compound & case & theory & remark & lattice thermal conductivity at 300 K with defect scattering from force-constant changes only [W/(m K)] \\
\hline
3C-silicon carbide & scandium incorporated on the silicon sublattice, defects of charge -1 at 1 × 10²⁰ cm⁻³, no scattering by free electrons or holes & PBEsol (partly with r²SCAN force constants) + T-matrix and Boltzmann transport & the same calculation in r2SCAN missed its lab check on dopants that give free carriers; the defect's scattering is probably a little low; may not be converged in the phonon mesh; from a small supercell, whose images affect the defect strongly & 268 \\